Calculated properties

We ran r²SCAN+rVV10 on orthorhombic HfNiP (No. 62) and found that its density of states within about 0.4 eV of the Fermi energy is 0.462 states/eV per atom.

When monoclinic AlInGaTe3 (No. 12) is calculated with SCAN, the density of states within about 0.4 eV of the Fermi energy is 0.353 states/eV per atom.

We ran rev-vdW-DF2 on AlIn3B4Sb6As2 (Cm) and found that its density of states within about 0.4 eV of the Fermi energy is 0.164 states/eV per atom and its mixing enthalpy with respect to P3m1 In2B2Sb3As and P3m1 Al2B2Sb3As is 8.652 meV atom⁻¹.

We ran SG4 on a nickel dopant on a cobalt site in cubic Y2CoZn (No. 225) (1 in every 8 substituted) and found that its density of states within about 0.4 eV of the Fermi energy is 0.725 states/eV per atom.

We ran DFT-LDA on tetragonal Ta6OsRu (No. 123) and found that its density of states within about 0.4 eV of the Fermi energy is 0.564 states/eV per atom.

When Pb substituting for Sb (site 2 of 2) in AuSb4Te7 (P-3m1) (1 in 12) is calculated with optB88-vdW, the density of states within about 0.4 eV of the Fermi energy is 0.416 states/eV per atom.

When Br substituting for Se in TiNbSe (P4/nmm) (1 in 8) is calculated with GFN1-xTB (tight binding), the density of states within about 0.4 eV of the Fermi energy is 2.571 states/eV per atom.

We ran HISS on a neutral Ca vacancy (site 1 of 4) in Ca6RhPt (Amm2) (24-atom cell) and found that its density of states within about 0.4 eV of the Fermi energy is 0.490 states/eV per atom.